Simulation summary

Q: What does r2SCAN+rVV10 give for a vacuum-separated Hf$_{0.5}$Zr$_{0.5}$O$_2$ (001) slab containing 6 cation planes and constructed from the tetragonal structure (space group P42/nmc) (indexed on a 3.6 × 3.6 × 5.2 Å cell, Hf and Zr in alternate planes, in-plane lattice relaxed, with areas as cut, bare) (remark: not checked against measurements)?
A: The energy of the crystal that it was cut from relative to the bulk monoclinic (P21/c) phase is 94.5 meV per cation.

Q: What does PBEsol on r2SCAN+rVV10 geometries give for an isolated slab with 5 metal-atom layers built from bulk ferroelectric Pca21 ZrO$_2$ in the (111) orientation (bulk polarization along c, 1×2 supercell, F⁻ bound to the positive termination and F in place of O on the negative one, 3 of each per 92 Å² cell) (remark: not checked against measurements)?
A: The energy of the crystal that it was cut from relative to the bulk monoclinic (P21/c) phase is 52.3 meV per cation and the vacuum level at the polarization's positive face minus that at its negative face is 0.34 eV.

Task: estimate the HSE06 on r2SCAN+rVV10 geometries result for an isolated slab with 2 metal-atom layers built from bulk ferroelectric Pca21 HfO$_2$ in the (001) orientation (polar axis ∥ c, 1×2 cell (52 Å²), 1 O²⁻ per cell adsorbed on the (+) face and as many removed from the (−) face, signs from as-cut P) (remark: not checked against measurements).
Answer: energy of the crystal that it was cut from relative to the bulk monoclinic (P21/c) phase 72.4 meV per cation